First-principles data

At the ωB97X-D3(BJ) level, the gas-phase abstraction Zn(C2H5)2 + NH2 → Zn(CH3CH)(C2H5) + NH3 shows a C-H distance (reacting bond in the first reactant) of 1.11 Å, a C-H Mayer bond order (reacting bond in the first reactant) of 0.94, a Hirshfeld charge on the Zn in the first reactant of 0.48 e and a Hirshfeld charge on the C at the reaction site in the first reactant of -0.26 e.
According to ωB97X-D3(BJ), the activated complex of the bimolecular gas-phase abstraction in which Ga(C2H5)3 and CH3 react to form Ga(CH3CH)(C2H5)2 and CH4 (doublet reaction channel) has a C-H distance (breaking bond) of 1.28 Å, a C-H Mayer bond order (breaking bond) of 0.56, a C-H distance (forming bond) of 1.44 Å and a C-H Mayer bond order (forming bond) of 0.47.
At the ωB97X-D3(BJ) level, the transition state of the gas-phase abstraction Rh(C2H4)2(acac) + NH2 → Rh(CH3C(O)CHC(CH2)O)(C2H4)2 + NH3 (doublet path; acac: acetylacetonate) shows a C-H distance (breaking bond) of 1.29 Å, a C-H Mayer bond order (breaking bond) of 0.59, a N-H distance (forming bond) of 1.31 Å and a N-H Mayer bond order (forming bond) of 0.48.
At the ωB97X-D3(BJ) level, the gas-phase abstraction MoH2(EtCp)2 + H → MoH2(cyclo[C(CH2CH2)CHCHCHCH])(EtCp) + H2 shows a C-H distance (reacting bond in the first reactant) of 1.10 Å, a C-H Mayer bond order (reacting bond in the first reactant) of 0.97, a Hirshfeld charge on the Mo in the first reactant of 0.35 e and a Hirshfeld charge on the C at the reaction site in the first reactant of -0.12 e.
At the ωB97X-D3(BJ) level, the transition state of the gas-phase abstraction Cu(dmap)2 + H → Cu(CH3N(CH3)CH2C(CH3)O)(dmap) + H2 (singlet path; dmap: 1-dimethylamino-2-propoxide) (remark: spin-contaminated) shows a C-H distance (breaking bond) of 1.16 Å, a C-H Mayer bond order (breaking bond) of 0.78, a H-H distance (forming bond) of 1.38 Å and a H-H Mayer bond order (forming bond) of 0.12.
At the ωB97X-D3(BJ) level, the gas-phase abstraction Cu(acac)2 + Cl → Cu(CH3C(O)CHC(CH2)O)(acac) + HCl (acac: acetylacetonate) shows a C-H distance (reacting bond in the first reactant) of 1.10 Å, a C-H Mayer bond order (reacting bond in the first reactant) of 0.95, a Hirshfeld charge on the Cu in the first reactant of 0.65 e and a Hirshfeld charge on the C at the reaction site in the first reactant of -0.11 e.
According to ωB97X-D3(BJ), the reactant complex of the gas-phase abstraction Ru(dmbd)(CO)3 + O → Ru(CH3C(CH2)C(CH2)CH2)(CO)3 + OH (triplet; dmbd: 2,3-dimethylbutadiene) has a C-H distance (bond that the reaction breaks) of 1.10 Å, a C-H Mayer bond order (bond that the reaction breaks) of 0.94, a O-H distance (bond that the reaction forms) of 2.13 Å and a O-H Mayer bond order (bond that the reaction forms) of 0.02.